TaON (space group P21)
functional: r2SCAN
ΔH_f: -2.08 eV atom⁻¹

Eu2O2I (space group P-3m1)
functional: r2SCAN
ΔH_f: -2.88 eV atom⁻¹

TlSbF6 (space group R-3)
functional: optB86b-vdW
ΔH_f: -2.33 eV atom⁻¹

LiMgIrH6 (space group F-43m)
functional: r2SCAN
ΔH_f: -0.48 eV atom⁻¹

NpGa2Si (space group P4/mmm)
functional: r2SCAN
ΔH_f: -0.38 eV atom⁻¹

Tl2BaXeSe2 (space group R-3m)
functional: r2SCAN+rVV10
ΔH_f: -1.00 eV atom⁻¹

MgPtSi (space group Pnma)
functional: r2SCAN
ΔH_f: -0.77 eV atom⁻¹

KLa5In2N2 (space group Pmma)
functional: PBE
ΔH_f: -0.71 eV atom⁻¹

Ca5Si2N6 (space group C2/m)
functional: r2SCAN
ΔH_f: -1.33 eV atom⁻¹

BaTh2Au2Si4 (space group P-6m2)
functional: PBE
ΔH_f: -0.72 eV atom⁻¹

ThPI (space group R-3m)
functional: rev-vdW-DF2
ΔH_f: -1.25 eV atom⁻¹

LaPd2Si2 (space group I4/mmm)
functional: r2SCAN
ΔH_f: -0.96 eV atom⁻¹

Li2NiF4 (space group Cmmm)
functional: r2SCAN
ΔH_f: -2.73 eV atom⁻¹

Na2Ru3Rh3P5 (space group I-4m2)
functional: r2SCAN+rVV10
ΔH_f: -0.71 eV atom⁻¹

Mg2TiO3 (space group P63/mmc)
functional: r2SCAN
ΔH_f: -2.88 eV atom⁻¹

LuZr2Mo6 (space group P-3m1)
functional: PBE
ΔH_f: -0.08 eV atom⁻¹